Computed values

According to DFT (r2SCAN), tetragonal Mg2CuIn8 (No. 123) has a volume of 23 Å³/atom. At the DFT (r2SCAN) level, tetragonal TaNi2B2 (No. 139) shows an average volume of tantalum atoms by Bader partitioning of 11.7 Å³, an average volume of nickel atoms by Bader partitioning of 9.8 Å³ and an average volume of boron atoms by Bader partitioning of 8.4 Å³. According to DFT (r2SCAN), tetragonal Ta2NiB2 (No. 127) has an average volume of tantalum atoms by Bader partitioning of 12.2 Å³, an average volume of nickel atoms by Bader partitioning of 11.7 Å³ and an average volume of boron atoms by Bader partitioning of 9.8 Å³. At the hybrid DFT (HSE06) level, triclinic HgReF6 (No. 2) shows a calculated minimum direct energy gap of 0.88 eV.